Calculated properties

Task: estimate the HSE06 hybrid DFT result for a single O vacancy near where Al₂O₃ meets the As-terminated (001) face of In₀.₅Ga₀.₅As (1.8 Å into the amorphous Al2O3 from interface 1, the upper As-terminated (001) face of In0.5Ga0.5As against Al2O3, total charge 0, reaction: the O vacancy + H2 → 2 H on its cations) (remark: one path at one site in one model; an end point may not be fully relaxed; not checked against measurements).
Answer: reverse reaction barrier 1.78 eV

Q: What does RPBE give for a Si dangling bond (two O neighbors and one Si neighbor) near the interface between SiO₂ and Si₀.₇₅Ge₀.₂₅(110) pseudomorphically strained to Si (1.4 Å into the amorphous SiO2 from interface 1, total charge 0, reaction: Si-H + HCl → Si-Cl + H2) (remark: one path at one site in one model; the products have a lower arrangement; not checked against measurements)?
A: The reverse reaction barrier is 1.54 eV and the reaction energy is -0.28 eV.